## non-crystalline InGaZnO₄ formed by cooling at 3 kelvin per picosecond, O atom (bonded to 2 In, 1 Ga and 1 Zn; 2.93 Å from the defect) at an O vacancy holding one H (charge -1; as H on metal; the missing O was bonded to 2 In and 1 Ga; nearest metals Ga at 1.7 Å, In at 1.8 Å, In at 2.2 Å, Ga at 3.3 Å and Zn at 3.5 Å)
r2SCAN results
remark: such values missed their lab check; a learned potential made the glass; it may ionize in a larger cell; metals trap two of the electrons, and in HSE06 such forms are almost never as stable as charge +1
¹⁷O NMR quadrupolar coupling parameter C_Q: -2.43 MHz
η (EFG): 0.55